tetragonal AlSb (space group P42/mnm, no. 136) by PET-MAD-S 1.6+D3(BJ) (machine-learned potential) => mean lattice thermal conductivity at 300 K 16.54 W/(m K), lattice thermal conductivity across the c axis at 300 K 14.29 W/(m K), lattice thermal conductivity along the c axis at 300 K 21.05 W/(m K), mean lattice thermal conductivity at 300 K with a single isotope of each element 16.82 W/(m K); vs experiment: AlSb (F-43m): thermal conductivity 0.56 W/(cm K), thermal conductivity 0.57 W/(cm K) (300 K, lattice part); AlSb (zincblende, F-43m): thermal conductivity 0.59 W/(cm K)
trigonal Zr3Ge2Sn (space group P3m1, no. 156) by GGA-PBEsol => density of states within about 0.4 eV of the Fermi level 0.704 states/eV per atom